{"compound": "GaN with an amorphous Tb0.9Hf0.1O1.55 overlayer", "method": "r2SCAN with hybrid band edges", "remark": "a learned potential made the glass; this method failed a lab check: barrier for electrons; 4f levels left out", "electron barrier [eV]": 1.20}
{"compound": "film of hexagonal La(0001) on BaMg2As2(0001), lattice match 2", "method": "r2SCAN+rVV10 with HSE06 band edges", "remark": "this method failed a lab check: a barrier's change between two metals on one substrate", "electron barrier [eV]": 0.146, "hole barrier [eV]": 1.43}
{"compound": "film of AuZn(100) on BaS(100)", "method": "r2SCAN+rVV10 with HSE06 band edges", "remark": "this method failed a lab check: a barrier's change between two metals on one substrate", "electron barrier [eV]": 0.934, "hole barrier [eV]": 2.13}
{"compound": "film of Hf(10-11) on SrGa4O7(110), lattice match 3", "method": "r2SCAN+rVV10 with HSE06 band edges", "remark": "this method failed a lab check: a barrier's change between two metals on one substrate", "electron barrier [eV]": 0.126, "hole barrier [eV]": 4.25}
{"compound": "film of Sc5Si3(0001) on trigonal La2O3(0001)", "method": "r2SCAN+rVV10 with HSE06 band edges", "remark": "this method failed a lab check: a barrier's change between two metals on one substrate", "electron barrier [eV]": 1.71, "hole barrier [eV]": 3.56}
{"compound": "film of YGa2(10-11) on AgI(110)", "method": "r2SCAN+rVV10 with HSE06 band edges", "remark": "this method failed a lab check: a barrier's change between two metals on one substrate", "electron barrier [eV]": 0.606, "hole barrier [eV]": 1.67}
{"compound": "film of Hf(0001) on rhombohedral Ga2O3(0001)", "method": "r2SCAN+rVV10 with HSE06 band edges", "remark": "this method failed a lab check: a barrier's change between two metals on one substrate", "electron barrier [eV]": 0.210, "hole barrier [eV]": 4.42}
{"compound": "Ru on AlAs(110)", "method": "r2SCAN with HSE06 band edges", "remark": "this method failed a lab check: a barrier's change between two contacts on one III–V crystal; this method failed a lab check: a barrier's change between two nitrides or other such compounds on Si or Ge", "electron barrier [eV]": 0.564, "hole barrier [eV]": 1.43}